With WC, we obtain for LaZr2Pb (space group Cmcm) a formation energy of -0.32 eV per atom.

Calculations on intermetallic La<sub>3</sub>Cu<sub>2</sub>Sn<sub>4</sub> (space group C2/m) with DFT (PBEsol) yield a calculated band gap of 0.00 eV.

Experiment gives BaTiO3 (P4mm) a band gap of 3.3 eV (n-type). Calculations on barium titanium oxide (BaTiO<sub>3</sub>) (space group Amm2) with QSGW yield a calculated band gap of 4.63 eV.

Calculations on Pd7Sn3 (space group C2/m) (+3% biaxial strain in the (001) plane) with HSE03 yield a calculated band gap of 0.00 eV.

Calculations on TiCr5Ga2 (space group P-4m2) with DFT (r2SCAN) (remark: doubtful) yield a mean distance to the nearest neighbour of 2.326 Å.

Calculations on C<sub>16</sub>H<sub>24</sub>B<sub>2</sub>P<sub>2</sub> (space group P-1) (pressure: 0.5 GPa) with rVV10 yield a hole mass (harmonic mean over directions) of 1.851 m_e.

Calculations on intermetallic Ru<sub>3</sub>RhCo<sub>6</sub> (space group P3m1) (ε = +4.5% along [1-100], all other strain components zero) with DFT (r2SCAN) yield a magnetic moment of 1.10 μB per atom.

Calculations on intermetallic Ag<sub>4</sub>Au<sub>4</sub>Al (space group Cm) (under biaxial strain of -1% in the (001) plane) with DFT (r2SCAN) yield a density of states within about 0.2 eV of the Fermi level of 0.274 states/eV per atom, an energy relative to the unstrained cell of 0.958 meV/atom and a mean in-plane stress, positive in tension of -0.795 GPa.